Calculated properties

MgO (space group Fm-3m), N on O's site next to Ti on Mg's site, charge +1, C4v symmetry
functional: r²SCAN
nitrogen–titanium bond distance in the defect center: 1.808 Å
net μ_spin: 0 μB